Computed values

[PBEsol ΔSCF on r2SCAN geometries] monoclinic HfO2 (P21/c), C on O's site next to a vacancy of O, charge 0, on the O site with 3 Hf at 2.04 to 2.14 Å and the O site with 4 Hf at 2.14 to 2.25 Å, atom: C with 4 Hf at 2.08 to 2.24 Å and 1 O at 2.69 Å, part of the defect (remark: such values missed their lab check): C 1s BE shift referenced to the C_i defect with charge +4 = -10.74 eV
[optB88-vdW//r2SCAN+rVV10] bare Ru(0001), reaction [C4H10O3P]H* + Ru(EtCp)(dmpd) → [C4H10O3P]Ru(EtCp)* + Hdmpd (Ru(EtCp)(dmpd) = (2,4-dimethylpentadienyl)(ethylcyclopentadienyl)ruthenium) at a full inhibitor layer of butylphosphonic acid (bound by BuPO3H2 → PC4H10O3* + ½ H2; 5.7 per nm²), less one molecule per cell,, 1.57 nm² cell (remark: not checked against measurements; from a constrained structure, not a true saddle; the reference layer relaxed to a lower form): ETS relative to the separated reactants = 3.45 eV, transition-state energy relative to the adsorbed state = 4.21 eV
[scalar-relativistic r2SCAN] free pair of neutral phosphorus and technetium atoms, most stable electronic state found within the spin-unrestricted approach: expectation value of S² at a separation of 1.1 Å = 0.00, expectation value of S² at a separation of 1.2 Å = 0.00, expectation value of S² at a separation of 1.3 Å = 2.01, expectation value of S² at a separation of 1.4 Å = 2.01, expectation value of S² at a separation of 1.5 Å = 2.01, expectation value of S² at a separation of 1.6 Å = 2.01
[ωB97M-V/SMD//B3LYP-D4] the second transition state in the aqueous cleavage of the Si-O bond of Si(CH3)-O at a corner of the cage Si4O6, whose other corners bear H (a cluster model of a low-k organosilicate) by F⁻, 3 further explicit waters, etchant at 1 mol/L, associative path; at this point: Si-O breaks: Wiberg bond index of the Si–O bond to the leaving group = 0.26, IAO partial charge of the central Si = 1.81 e, q_IAO(leaving O) = -1.05 e
[ωB97M-V/C-PCM//B3LYP-D4] the aqueous oxidation of the Si-Si bond of SiH2(OH)-SiH2CH3 (a cluster model of carbon-doped silicon) by H2O2, 3 further explicit waters, etchant at 1 mol/L, multistep oxidation (remark: this method missed its lab check): Gibbs free energy of the reactant complex relative to the separated reactants at 25 °C = 27.4 kJ mol⁻¹, relative Gibbs free energy of TS1 (Si-O bond forming and 2 H transfers, 25 °C, separated reactants set to zero) = 92.7 kJ mol⁻¹, ΔG of the adduct intermediate with respect to the separate reactants at 25 °C = 92.9 kJ mol⁻¹, G(TS2) − G(separated reactants) for Si–O bond making, Si–Si and O–O bond breaking and H transfer at 25 °C = 113.6 kJ mol⁻¹, product-complex free energy at 25 °C, referenced to the free reactants = -532.4 kJ mol⁻¹
[r2SCAN+rVV10] isolated Mo adatom on Mo(110) with 0.25 ML of Cu substituted into the surface layer (remark: the added element's arrangement is assumed): shortest interatomic distance to Mo at the top of the lowest hopping barrier = 2.22 Å, adatom height at the transition state of the easiest hop, relative to the clean surface's outermost atom = 1.74 Å, net atomic charge from Bader analysis at the saddle of the easiest hop = 0.04 e, adatom local spin magnetic moment, magnitude, by Hirshfeld analysis at the saddle of the minimum-barrier hop = 0.00 Bohr magnetons
[rev-vdW-DF2//r2SCAN+rVV10] initially bare Cu(110), after adsorbing 16.7 Br per nm², 0.72 nm² cell (remark: a rebuilt layer, which a real surface needn't reach; r2SCAN+rVV10 missed its lab check on level shifts): WF = 5.95 eV, change in work function from the unmodified surface = 1.22 eV
[HSE06 (partly with r2SCAN force constants) + T-matrix and Boltzmann transport] zinc-blende InP (F-43m), Nb on In's site, neutral, 2 unpaired electrons, 1e20 defects/cm³ (remark: the same calculation in r2SCAN missed its lab check; leaves out scattering by the defect's spin or reorientation; from a small supercell, whose images affect the defect strongly): average inverse relaxation time for phonon-defect scattering at 0.5 THz (force-constant change ΔK only) = 0.015 ns⁻¹, average inverse relaxation time for phonon-defect scattering at 1 THz (force-constant change ΔK only) = 0.33 ns⁻¹, average inverse relaxation time for phonon-defect scattering at 1.5 THz (force-constant change ΔK only) = 2.5 ns⁻¹, average inverse relaxation time for phonon-defect scattering at 2 THz (force-constant change ΔK only) = 14 ns⁻¹, average inverse relaxation time for phonon-defect scattering at 3 THz (force-constant change ΔK only) = 9.9 ns⁻¹
[r2SCAN+rVV10//rev-vdW-DF2] dissociation of adsorbed CH₃CHO into adsorbed CH₃CO and H on Ir(211) (remark: not checked against measurements): reaction energy relative to isolated adsorbed species, without coadsorbate interactions = -0.93 eV
[rev-vdW-DF2 on r2SCAN+rVV10 geometries] amorphous-phase Hf₂Si₂O₅N₂, reaction Hf-N + HF → Hf-F + H-N of one molecule with one Hf-N bond, typical-bond average, N = 3 (remark: the same calculation in r2SCAN+rVV10 missed its lab check on reaction energies; a learned potential made the glass; the search is unsure in glasses with a metal; many such bonds gave no path; at some sites the attacked bond doesn't fully break): ΔrE relative to the infinitely separated molecule and glass, negative if exoergic = -0.44 eV
[optB88-vdW//rev-vdW-DF2] dissociation of adsorbed HCHO into adsorbed CH₂ and O on Pt(111) (remark: not checked against measurements): reaction energy relative to isolated adsorbed species, without coadsorbate interactions = 0.22 eV
[r2SCAN+rVV10] thiophene adsorbed on bare α-MoO3(010), intact molecule, surface coverage 0.77 nm^-2 (remark: the gap nearly closes, so it's sensitive to the cell and method): substrate deformation energy E_def,sub = 0.01 eV, E_def(adsorbate) = 0.00 eV, ΔE_int of the deformed adsorbate and slab = -0.37 eV, dispersion component of the adsorption energy from the nonlocal correlation functional = -0.23 eV
[ωB97M-V/SMD//B3LYP-D4] the aqueous cleavage of the Si-O bond of Si(CH=CH2)(OH)2-OSiH3 (a cluster model of a low-k film or a silane's monolayer) by OH⁻, 3 further explicit waters, etchant at 1 mol/L, associative path (remark: this method missed its lab check): relative electronic energy of the pre-reactive complex (separated reactants set to zero) = -86.4 kJ mol⁻¹, electronic energy of the first transition state (Si-O bond formation) relative to the separated reactants = -34.6 kJ mol⁻¹, electronic energy ΔE of the addition intermediate referenced to the free reactants = -68.7 kJ mol⁻¹, electronic energy of the second saddle point (Si-O breaking) relative to the separated-reactant asymptote = -49.8 kJ mol⁻¹, electronic energy of the product complex relative to the isolated reactants = -88.3 kJ mol⁻¹
[r2SCAN+rVV10//rev-vdW-DF2] rhombohedral WCl₃ (R3̄, no. 148) (remark: not checked against measurements; has imaginary modes; open d shells are described poorly without a U): ΔfH at T = 298 K, harmonic, referenced to W(s) + Cl₂(g) at p(Cl₂) = 1 bar = -1.029 eV/atom
[DFT-HSE06] monoclinic ordered Sc₀.₁₂₅Al₀.₈₇₅N (Cm, no. 8), ruthenium on the aluminum site (RuAl), alloy with ordered site occupancy, 2a crystallographic site with 4 adjacent nitrogen atoms, 1.91 Å away on average (remark: a charge may not be stable): lowest stable charge state = -3 e
[r2SCAN on HSE06 geometries] rutile TiO₂ (P4₂/mnm, no. 136), copper on the titanium site (CuTi), charge 0, spin 3/2, about C1 symmetry, nucleus: Cu with 6 O at 1.96 to 1.99 Å, part of the defect and with the most spin (remark: not checked against measurements; a lower, rearranged state exists): copper-63 quadrupolar coupling constant = -13.2 MHz
[r2SCAN+rVV10 on rescaled PBEsol geometries] cubic Ni (Fm3̄m, no. 225), gold as a solute on the (111) face, (557) vicinal, no reconstruction, ⟨110⟩/{100} steps, terrace width 12.0 Å, Au–Au separation 7.3 Å parallel to the step, energy zero: Au_Ni in the surface layer at mid-terrace (remark: not checked against measurements): E_site (solute replacing Ni at the step edge) = -0.28 eV, site energy for substitution of a top-layer Ni atom at the foot of the step = 0.19 eV, site energy as a step-attached adatom (extra Ni atom referenced to the bulk) = -0.12 eV, site energy as a terrace adatom (extra Ni atom referenced to the bulk) = 0.57 eV
[ωB97X-D3(BJ)] gaseous MoO(Me-amd)⁻, triplet, anion of: (N,N'-dimethylacetamidinato)oxomolybdenum (remark: a ground state's spin is unsure): Hirshfeld partial charge on molybdenum = 0.00 e, Hirshfeld partial charge on oxygen = -0.53 e, Hirshfeld charge on the N,N'-dimethylacetamidinato ligand = -0.47 e, unpaired spin population on molybdenum from Hirshfeld analysis = 1.98, unpaired spin population on oxygen from Hirshfeld analysis = -0.02, Hirshfeld spin population on the N,N'-dimethylacetamidinato ligand = 0.05
[ωB97X-D3(BJ)] gaseous ZrCl3(NC4H8)⁻, doublet, anion of: trichloro(pyrrolidino)zirconium: zero-point vibrational energy (ZPVE) = 3.316 eV
[r2SCAN+rVV10] bare silicon (001) surface with a 2×1 reconstruction, gain peak (mostly the Si-H stretch of SiH2 bonded to C and Si) in the infrared difference spectrum (after less before, reacting groups only, field normal to the surface, 20 cm-1 line width) of the step SiH3CH3(g) → SiH2CH3* + H* (at the two atoms of one dimer (bare Si and bare Si)), supercell cross-section 2.4 nm² (remark: not checked against measurements; this method's intensities are noisy on Si and Ge, and weak ones by twofold or more; the product may have lower forms): ΔIIR gained per cell (equal-height single line) = 16 km/mol
[transition-state theory on HSE06-D3(BJ)//r2SCAN+rVV10] β-Si3N4(0001) with 6.0 Cl and 6.0 NH per nm², etch step (*N)2(*NH)SiCl + HF(g) + HF(g) → (*N)2(*NH)SiF + HCl(g) + HF(g) (HF replacing Cl, with a second HF as the proton's relay), 1.50 nm² cell (remark: r2SCAN+rVV10 missed its lab check on barriers): log10 of the rate constant in s⁻¹ for passage from the adsorbed state through the TS at 25 °C = -18.9, log10 of the rate constant in s⁻¹ for passage from the adsorbed state through the TS at 250 °C = -6.5, log10 of the rate constant in s⁻¹ for passage from the adsorbed state through the TS at 600 °C = 0.1
[scalar-relativistic r2SCAN] free pair of neutral lithium and copper atoms, most stable electronic state found within the spin-unrestricted approach: expectation value of S² at a separation of 0.3 Å = 2.00, expectation value of S² at a separation of 0.35 Å = 2.00, expectation value of S² at a separation of 0.4 Å = 2.00, expectation value of S² at a separation of 0.45 Å = 2.00, expectation value of S² at a separation of 0.5 Å = 2.00, expectation value of S² at a separation of 0.6 Å = 0.00
[r2SCAN+rVV10 on rev-vdW-DF2 geometries] H-terminated Ge(100)-(2×1) (one H per dimer atom), ordered monolayer of the alkyne C10H18 (Ge-H* + R-C≡CH → Ge-CH=CHR*, R = octyl), molecules packed at 3.13 per nm², 1 to a cell (remark: not checked against measurements): average reaction energy per adsorbate (uncoated surface and gas as reference, negative = favourable) = -2.61 eV
[transition-state theory on RPBE with r2SCAN+rVV10's prefactor] single adatom of Mo on Ta(110) with one quarter of its top-layer sites taken by Sn (remark: not checked against measurements; the added element's arrangement is assumed; the prefactor is assumed, and may be tenfold off): rate per path of the adatom exchange mechanism with a surface-layer atom at 25 °C = 0.18 s⁻¹, rate per path of the adatom exchange mechanism with a surface-layer atom at 100 °C = 100 s⁻¹, rate per path of the adatom exchange mechanism with a surface-layer atom at 250 °C = 140000 s⁻¹, rate per path of the adatom exchange mechanism with a surface-layer atom at 400 °C = 7.6e+06 s⁻¹